Calculated properties

vdW-DF2 predicts that MoF6 adsorbed on bare Ni(111) (coverage 1.20 per nm², intact) has a shortest bond from adsorbate F to surface Ni of 2.07 Å.